a 4-atom Sb cluster on W(110), unreacted with the surface by r2SCAN+rVV10 (remark: this method missed its lab check; a much lower form may have been missed; a larger cell may hold a lower, longer shape) -> energy of the heaped or upright form less the flat-lying form 5.17 eV
chlorine substituting for oxygen in amorphous indium gallium zinc oxide (In:Ga:Zn = 2:1:1), at an O site originally bonded to In at 2.02 Å, In at 2.06 Å, In at 2.12 Å, Fermi level at the conduction band minimum, against ½Cl2 and ½O2 by HSE06 hybrid DFT (remark: a learned potential made the glass; not checked against measurements; one site in one model) -> E<sub>f</sub> (q = +1) 1.84 eV
Na adatom on a free-standing h-BN monolayer with a 21.8° 5-7 grain boundary with B-B bonds, where it lands from above, in a periodic sheet of 96 atoms by HSE06+rVV10 on r2SCAN+rVV10 geometries (remark: the cell has a second, opposite boundary) -> highest occupied molecular orbital (HOMO) energy with respect to the vacuum on the atom's side of the sheet -2.97 eV, E<sub>LUMO</sub> vs. vacuum level on the side with the atom -1.88 eV
the reaction Al(N(CH3)2)(CH3)* → Al(CH3)* + N(CH3)2* on Mo(110) by r2SCAN+rVV10//rev-vdW-DF2 (remark: this method puts whole depositions too far uphill) -> Δ<sub>r</sub>E for separately adsorbed species -0.24 eV
hafnium dioxide (Pca2<sub>1</sub>, No. 29), tantalum atom occupying a hafnium lattice site (Ta<sub>Hf</sub>), net spin 1 μB at charge -4 and 0 μB at charge -5 by r2SCAN meta-GGA (remark: an unsure charge correction; such values missed their lab check) -> PL FWHM (0 K, hole capture, initial charge -5) 0.44 eV
diniobium nitride (P-31m, No. 162), migration of the hydrogen interstitial, no tunneling, in the fastest direction, within the (001) plane, under 1 bar of H2, as if the solution stayed dilute and no compound formed by PBEsol + harmonic transition-state theory on rescaled r2SCAN geometries and vibrations (remark: not checked against measurements; reaching this path from the most stable site may cost more) -> log₁₀ of the permeability Φ (atoms m⁻¹ s⁻¹) at 800 °C 16.9
the aqueous reaction NH2OH + Ga(OH)2(NHGa(OH)2(H2O))(H2O) → Ga(OH)2(ONH2)(H2O) + Ga(OH)2(NH2)(H2O), undissociated molecules at 1 mol/L in pure water, no explicit solvent by ωB97M-V/SMD//B3LYP-D4 (remark: checked against only a few measurements) -> reaction Gibbs energy Δ<sub>r</sub>G at 25 °C -34.0 kJ/mol, Δ<sub>r</sub>E (electronic) -23.7 kJ/mol
O vacancy near the amorphous Al<sub>2</sub>O<sub>3</sub>/amorphous InGa<sub>3</sub>Zn<sub>2</sub>O<sub>8</sub> interface, 0.7 Å into the amorphous Al2O3 from interface 1, at a site bonded to 3 Al by HSE06 hybrid DFT (remark: one site in one model; one charge is only metastable; a lower structure may be missing; this method missed its lab check; includes rebonding) -> mass-weighted displacement ΔQ between charge states +2 and 0 14.1 amu^½ Å
breaking of the Si–O bond by an aqueous OH⁻ ion in a Si(NHSiH<sub>3</sub>)(OSiH<sub>3</sub>)(OH)-OSiH<sub>3</sub> cluster representing silicon oxynitride, 3 further explicit waters, etchant at 1 mol/L, associative path by r2SCAN-D4/SMD//B3LYP-D4 (remark: this method missed its lab check) -> Gibbs energy of activation at 25 °C taken as the largest increase from the reactants or any preceding minimum 46.2 kJ/mol, per-bond log10 TST rate (rate in s⁻¹) for 1 M etchant at T = 25 °C 4.7
Ti6Si2B (P-62m), r2SCAN structure by LAK + Boltzmann transport with a constant mean free path (remark: the same calculation in r2SCAN missed its lab check; so anisotropic that a polycrystal's value can lie far from the mean) -> apparent carrier concentration from the magnitude of the mean Hall coefficient at 295 K 1.56 ×10²² cm⁻³, Hall mobility per nm of mean free path at 295 K 2.29 cm²/(V s)
reaction Cu(iPr-amd)* + H* → Cu* + HiPr-amd* on Cu(111), HiPr-amd: N,N'-diisopropylacetamidine, iPr-amd: N,N'-diisopropylacetamidinate by harmonic transition-state theory on r2SCAN+rVV10//rev-vdW-DF2 (remark: the same calculation in rev-vdW-DF2 missed its lab check on barriers; the saddle is only one stage's, and another may be higher; DFT didn't follow the whole path) -> log10 of the forward reaction rate per site in s⁻¹ at unit coverages and 200 °C 4.1, log10 of the forward reaction rate per site in s⁻¹ at unit coverages and 300 °C 5.6, log10 of the forward reaction rate per site in s⁻¹ at unit coverages and 400 °C 6.8, log₁₀(k_−1/s⁻¹), reverse step, per site with θ = 1 for each reacting adsorbate, T = 300 °C 8.3
reaction of TaCl<sub>5</sub> with SiH<sub>2</sub>Cl<sub>2</sub> to form Ta(SiHCl<sub>2</sub>)Cl<sub>4</sub> and HCl in the gas phase by PBE0-D3(BJ)//ωB97X-D3(BJ) (remark: not checked against measurements) -> 298 K reaction enthalpy 107.8 kJ/mol